Computed values

## HgZn5Se2Te4 (P3m1, #156)
PET-OMAD-S (machine-learned potential) results
volume per atom: 27 Å³/atom